Calculated properties

Within PBE0-D3(BJ), gaseous Al(N(CH3)2)2(CH3O) is found to have a dipole moment of 0.92 D, a HOMO energy of -5.96 eV, a theoretical HOMO-LUMO gap of 5.62 eV, a zero-point energy of 543.5 kJ/mol and a standard entropy at 298 K of 482 J/(mol K).
Within PBE0-D3(BJ), gaseous Sn(NH2)2(NMe2)2 is found to have a dipole moment of 0.17 D, a HOMO energy of -5.91 eV, a theoretical HOMO-LUMO gap of 5.27 eV, a zero-point energy of 562.2 kJ/mol, a standard entropy at 298 K of 507 J/(mol K) and a harmonic wavenumber of the strongest infrared band of 2952 cm-1.
Within scalar-relativistic r2SCAN, an isolated Cl⁰–Fe⁰ atom pair (for the lowest state found, signed by the polarity of the iron end) is found to have a dipole moment (1.1 Å apart) of 1.14 D, a dipole moment (1.2 Å apart) of 1.56 D, a dipole moment (1.3 Å apart) of 1.76 D, a dipole moment (1.4 Å apart) of 1.94 D, a dipole moment (1.5 Å apart) of 2.16 D and a dipole moment (1.6 Å apart) of 2.45 D.
Within ωB97M-V without VV10//ωB97X-D3(BJ), gaseous BMeBr (name: bromo(methyl)boron) is found to have a dipole moment of 1.39 D.
Within ωB97M-V without VV10//ωB97X-D3(BJ), gaseous Ca(allyl) (name: (allyl)calcium) is found to have a dipole moment of 1.09 D.
gaseous Ge(NH2)(NMe2)3 was studied in PBE0-D3(BJ), where its dipole moment equals 0.56 D, its HOMO energy equals -5.75 eV, its theoretical HOMO-LUMO gap equals 5.45 eV, its zero-point energy equals 717.5 kJ/mol, its standard entropy at 298 K equals 534 J/(mol K) and its harmonic wavenumber of the strongest infrared band equals 2958 cm-1.
an isolated Al⁰–K⁰ atom pair (for the lowest state found, signed by the polarity of the potassium end) was studied in scalar-relativistic r2SCAN, where its dipole moment (1.5 Å apart) equals 6.49 D, its dipole moment (1.6 Å apart) equals 6.64 D, its dipole moment (1.8 Å apart) equals 6.77 D, its dipole moment (2 Å apart) equals 6.80 D, its dipole moment (2.2 Å apart) equals 6.90 D and its dipole moment (2.4 Å apart) equals 7.17 D.
Within scalar-relativistic r2SCAN, an isolated B⁰–Hg⁰ atom pair (for the lowest state found, signed by the polarity of the mercury end) is found to have a dipole moment (0.2 Å apart) of -0.22 D, a dipole moment (0.25 Å apart) of -0.50 D, a dipole moment (0.3 Å apart) of -0.77 D, a dipole moment (0.35 Å apart) of -0.71 D, a dipole moment (0.4 Å apart) of -0.53 D and a dipole moment (0.45 Å apart) of -0.43 D.
Within PBE0-D3(BJ), gaseous Te(OMe)2 is found to have a dipole moment of 0.07 D, a HOMO energy of -6.07 eV, a theoretical HOMO-LUMO gap of 4.54 eV, a zero-point energy of 218.9 kJ/mol, a standard entropy at 298 K of 367 J/(mol K) and a harmonic wavenumber of the strongest infrared band of 1065 cm-1.
gaseous WCl5 (name: tungsten pentachloride) was studied in ωB97M-V without VV10//ωB97X-D3(BJ), where its dipole moment equals 0.76 D.
Within PBE0-D3(BJ), gaseous AgCl(vtms) (vtms: vinyltrimethylsilane) is found to have a dipole moment of 7.30 D, a HOMO energy of -7.15 eV, a theoretical HOMO-LUMO gap of 5.32 eV, a zero-point energy of 409.2 kJ/mol, a standard entropy at 298 K of 487 J/(mol K) and a harmonic wavenumber of the strongest infrared band of 865 cm-1.
Within ωB97M-V without VV10//ωB97X-D3(BJ), gaseous RuO2Br2 (name: dibromodioxoruthenium) is found to have a dipole moment of 0.28 D.